First-principles data

Q: What does r2SCAN on r2SCAN+rVV10 geometries give for a C atom (in C7H10HfN; bonded to H, 2 C and Hf; one of 5 alike) of the adsorbed product of the step O-Hf(C5H5)(NMe2)2* → O-Hf(C5H5)(NMeCH2)* + HNMe2 (earlier: HfCp(NMe2)3 binds at O-H and loses NMe2 as HNMe2) on α-cristobalite SiO<sub>2</sub>(101) surface with 4.9 single silanol groups per nm² (coverage 0.61 per nm²) (remark: the product may have lower forms)?
A: The atoms-in-molecules (AIM) charge on C in the ground state is -0.12 e, the Bader charge on C in the core-hole state, including the charge of the hole is -1.27 e, the number of electrons gained by the adsorbate on core-hole formation from Bader analysis, which overestimates the charge transfer is 0.12 and the peak-to-peak variation of the initial-state carbon 1s shift among like atoms is 0.20 eV.

Q: What does r2SCAN on r2SCAN+rVV10 geometries give for a C atom (bonded to 3 H, N and Hf) of intact adsorbed Hf(NEtMe)4 on (-111)-oriented monoclinic HfO<sub>2</sub> after surface hydroxylation (2.3 × 10¹⁴ terminal and 2.3 × 10¹⁴ bridging OH groups/cm²) (coverage 0.76 per nm²)?
A: The atoms-in-molecules (AIM) charge on C in the ground state is 0.24 e, the Bader charge on C in the core-hole state, including the charge of the hole is -0.87 e and the number of electrons gained by the adsorbate on core-hole formation from Bader analysis, which overestimates the charge transfer is 0.16.

Task: estimate the r2SCAN on r2SCAN+rVV10 geometries result for a C atom (in C11H24N3Zr, which has no bond to the surface; bonded to 3 H and N; C-N 1.44 Å) of reacted ZrCp(NMe2)3 (turned into C11H24N3Zr (with H from the slab, with no bond to the surface)) on Ru(0001) with 1 ML of H in fcc sites (coverage 0.99 per nm²) (remark: other products may be lower; the hole is probably overscreened in this small cell; a charge-transfer final state, so the main line may lie higher).
Answer: Bader charge on C in the core-hole state, including the charge of the hole -0.76 e and number of electrons gained by the adsorbate on core-hole formation from Bader analysis, which overestimates the charge transfer 0.49

Task: estimate the r2SCAN on r2SCAN+rVV10 geometries result for a C atom (in CH3; bonded to 3 H, and to 3 Mo of the surface) of the adsorbed product of the step GaMe3 → GaMe2* + Me* on uncovered (110) face of molybdenum (coverage 0.89 per nm²) (remark: the product may have lower forms).
Answer: atoms-in-molecules (AIM) charge on C in the ground state -0.58 e, Bader charge on C in the core-hole state, including the charge of the hole -1.29 e and number of electrons gained by the adsorbate on core-hole formation from Bader analysis, which overestimates the charge transfer 0.65

Task: estimate the r2SCAN result for C on O's site next to C on O's site in α-Al2O3 [R-3c] (charge +2, atom: C with 1 C at 1.25 Å and 2 Al at 2.06 to 2.19 Å, part of the defect).
Answer: QTAIM atomic charge of C in the ground state -1.16 e

Task: estimate the r2SCAN on r2SCAN+rVV10 geometries result for a C atom (in CO2; bonded to 2 O, and to Si of the surface) of reacted CO2 (inserted into a surface Si-Si bond) on Si(100)-(2×1), with one OH and one H on each dimer, and every OH on the same side of the row (coverage 0.85 per nm²) (remark: other products may be lower; less sure, as electrons probably drifted into a level that the hole pulls down).
Answer: Bader charge on C in the core-hole state, including the charge of the hole 0.23 e and number of electrons gained by the adsorbate on core-hole formation from Bader analysis, which overestimates the charge transfer 0.64

Q: What does r2SCAN on r2SCAN+rVV10 geometries give for a C atom (in C10H28N5Ta; bonded to 3 H and N; one of 9 alike) of reacted Ta(NMe2)5 (split into C10H28N5Ta (on Ir and O) and 2 × H (on Ir)) on Ir(111) surface with a 1/4 ML (2×2) oxygen overlayer in fcc hollow sites (coverage 0.98 per nm²) (remark: other products may be lower)?
A: The atoms-in-molecules (AIM) charge on C in the ground state is 0.28 e, the Bader charge on C in the core-hole state, including the charge of the hole is -0.80 e, the number of electrons gained by the adsorbate on core-hole formation from Bader analysis, which overestimates the charge transfer is 0.45 and the peak-to-peak variation of the initial-state carbon 1s shift among like atoms is 0.55 eV.